beta-Ga2Se3 (space group Cc), interstitial Fe | r2SCAN (remark: may include the filling of a band) | binding energy of a single interstitial Fe atom: -1.79 eV
Ga41Mo8 (space group R-3), Fe_{i} | r2SCAN | binding energy of a single interstitial Fe atom: 0.01 eV | ΔV_rel(Fe_i): 11.7 Å3 | change in total magnetization of the cell upon insertion of one Fe atom: 0.91 μ_B
Zr4N3 (space group C2/m), Fe_{i} | r2SCAN | binding energy of a single interstitial Fe atom: -3.02 eV | ΔV_rel(Fe_i): 11.4 Å3 | change in total magnetization of the cell upon insertion of one Fe atom: 0.00 μ_B
AlGa2Pt2 (space group P-3m1), Fe_{i} | r2SCAN | binding energy of a single interstitial Fe atom: -0.91 eV | ΔV_rel(Fe_i): 2.6 Å3 | change in total magnetization of the cell upon insertion of one Fe atom: 2.35 μ_B
scandium monoxide (space group Pmmn), Fe_{i} | r2SCAN | binding energy of a single interstitial Fe atom: -2.77 eV | ΔV_rel(Fe_i): 12.2 Å3 | change in total magnetization of the cell upon insertion of one Fe atom: 3.87 μ_B
Sc3YO6 (space group Ia-3), Fe_{i} | r2SCAN | binding energy of a single interstitial Fe atom: -3.75 eV | ΔV_rel(Fe_i): 7.7 Å3 | change in total magnetization of the cell upon insertion of one Fe atom: 2 μ_B
Al3V12C8 (space group P63/mcm), Fe_{i} | r2SCAN (remark: with the framework broken) | binding energy of a single interstitial Fe atom: -3.20 eV
Ru2Ge3 (space group Pbcn), Fe_{i} | r2SCAN (remark: for that concentration alone, with the framework broken) | binding energy of a single interstitial Fe atom: -2.28 eV
CoSi4 (space group I4/mmm), interstitial Fe | r2SCAN | binding energy of a single interstitial Fe atom: 1.20 eV | ΔV_rel(Fe_i): 2.9 Å3 | change in total magnetization of the cell upon insertion of one Fe atom: 0.00 μ_B
MgB9N (space group R-3m), Fe_{i} | r2SCAN | binding energy of a single interstitial Fe atom: -4.16 eV | ΔV_rel(Fe_i): 8.6 Å3 | change in total magnetization of the cell upon insertion of one Fe atom: 2 μ_B
inverse spinel zinc orthostannate (space group Imma), Fe_{i} | r2SCAN (remark: with one Zn atom pushed out of its site, may include the filling of a band, with the framework broken) | binding energy of a single interstitial Fe atom: -3.18 eV
Zr4CN3 (space group R-3m), interstitial Fe | r2SCAN | binding energy of a single interstitial Fe atom: -5.75 eV | ΔV_rel(Fe_i): 15.1 Å3 | change in total magnetization of the cell upon insertion of one Fe atom: 0.00 μ_B